Calculated properties

amorphous mixed oxide of indium, gallium and zinc in the atomic proportions 1:3:6, Zn atom (bonded to 4 O; 2.96 Å from the defect) at an O vacancy (charge 0; the missing O was bonded to 1 In and 2 Zn; nearest metals Zn at 1.6 Å, Zn at 1.7 Å, In at 1.9 Å, Zn at 3.0 Å and Zn at 3.0 Å) / LAK on r²SCAN geometries (remark: such values missed their lab check; a learned potential made the glass) / ⁶⁷Zn quadrupolar coupling constant C_Q: -18.6 MHz